Simulation summary

According to DFT (PBEsol), Ca3Cl2Cu2O4 (space group I4/mmm) (+1% biaxial strain in the (100) plane) has a N(E) within ~0.4 eV of EF of 0.148 states/eV per atom, a strain-induced change in total energy of 0.919 meV per atom and an average in-plane stress (tensile positive) of 1.262 GPa.
According to r2SCAN meta-GGA, Pd3Te8 (space group R-3) (+0.8% uniaxial strain along [0001]) has a N(E) within ~0.4 eV of EF of 0.512 states/eV per atom, a strain-induced change in total energy of 0.421 meV per atom and a uniaxial stress (tension positive) of 0.652 GPa.
According to HSE06+D3(BJ), SSe7V4 (space group P3m1) (spins alternating (0001) planes) (remark: doubtful: the run may have ended in a false, metastable or unconverged electronic or spin state) has a N(E) within ~0.4 eV of EF of 0.243 states/eV per atom and a spin polarization near EF of 5.73 %.
According to DFT (PBEsol), MnSb2Ti (space group P-3m1) (spins parallel) has a N(E) within ~0.4 eV of EF of 0.834 states/eV per atom, a spin polarization near EF of -1.36 % and a largest atomic spin magnetic moment of 2.967 μ_B.
According to r²SCAN+SOC, CuIn4O7 (space group C2/m) (at 8 GPa) has a N(E) within ~0.4 eV of EF of 0.064 states/eV per atom.
According to HSEsol, PSnTe2Y4 (space group Cmmm) (P2/m order with 62% unlike pairs) has a N(E) within ~0.4 eV of EF of 0.294 states/eV per atom.
At the OFR2 level, Se6Si5 (space group C2/m) shows a N(E) within ~0.4 eV of EF of 0.349 states/eV per atom.
According to DFT (PBEsol), C6V5 (space group Cmmm) has a N(E) within ~0.4 eV of EF of 0.553 states/eV per atom.
According to DFT (PBEsol), AlIn2Se4 (space group I-42m) has a N(E) within ~0.4 eV of EF of 0.282 states/eV per atom.
At the DFT (PBEsol) level, CrGa3Mn2 (space group P4/mmm) (remark: not the ground state) shows a N(E) within ~0.4 eV of EF of 0.770 states/eV per atom, a spin polarization near EF of 23.73 % and a largest atomic spin magnetic moment of 2.569 μ_B.
According to OFR2, C8CrTa4WZr2 (space group P-1) (-1.5% biaxial strain in the (001) plane) has a N(E) within ~0.4 eV of EF of 0.315 states/eV per atom, a spin polarization near EF of -2.50 % and a largest atomic spin magnetic moment of 2.230 μ_B.
At the v2-sregTM level, Ca3N8NaTa4 (space group R-3m) (+1.5% uniaxial strain along [11-20]) shows a N(E) within ~0.4 eV of EF of 0.311 states/eV per atom.
According to rev-vdW-DF2, S11SeTa4 (space group Pm) (+2% biaxial strain in the (010) plane) has a N(E) within ~0.4 eV of EF of 0.210 states/eV per atom, a strain-induced change in total energy of 4.943 meV per atom and an average in-plane stress (tensile positive) of 1.945 GPa.
According to DFT (PBEsol), NiO4V (space group C2/m) has a N(E) within ~0.4 eV of EF of 0.369 states/eV per atom, a spin polarization near EF of 26.85 % and a largest atomic spin magnetic moment of 0.376 μ_B.
At the rev-vdW-DF2 level, Ti5SSe5Te4 (space group P3m1) (on the lattice of Hf5SSe5Te4) shows a N(E) within ~0.4 eV of EF of 0.650 states/eV per atom.
At the DFT-LDA level, CoGe8Pd2Ru (space group C2) shows a N(E) within ~0.4 eV of EF of 0.376 states/eV per atom.